methyl-terminated amorphous SiO₂ with residual OH (2.8 Si-CH₃ and 1.4 OH per nm²), a model of SiOCH, reaction O-[C3H9Si]* + AlCl3 → O-AlCl2* + [C3H9Si]Cl at a full inhibitor layer of (dimethylamino)trimethylsilane (bound by SiMe3(NMe2) + H* → SiC3H9* + C2H7N; 0.7 per nm²), 1.45 nm² periodic slab, gas held at 10 Pa / transition-state theory on r2SCAN+rVV10 (remark: not checked against measurements; one patch of a glass that a learned potential made; the slab may have a lower form; with estimated vibrations) / Arrhenius activation energy referenced to the adsorbed state at 250 °C: 1.37 eV / log₁₀ of the Arrhenius prefactor for the surface reaction starting from the adsorbed state, in s⁻¹, at 250 °C: 13.1 / log10 of the rate constant from the adsorbed state in s⁻¹ at 250 °C: -0.1 / decadic logarithm of the reverse reaction rate constant, k in s⁻¹, at 250 °C: 1.4 / Arrhenius desorption energy E_des of the gaseous product, T = 250 °C: 1.02 eV / log10(ν_des / s⁻¹) of the gaseous product at 250 °C: 19.3